First-principles data

Formula & Symmetry & Theory & Result \\
\hline
Pr4NS3Cl3 & P63mc & r2SCAN & mean net atomic charge of Pr from Bader analysis 2.02 e; mean net atomic charge of N from Bader analysis -1.72 e; mean net atomic charge of S from Bader analysis -1.32 e; mean net atomic charge of Cl from Bader analysis -0.80 e \\
Rb$_{2}$S$_{3}$Si & C2/m & r2SCAN+rVV10 & mean net atomic charge of Rb from Bader analysis 0.83 e; mean net atomic charge of Si from Bader analysis 2.68 e; mean net atomic charge of S from Bader analysis -1.45 e \\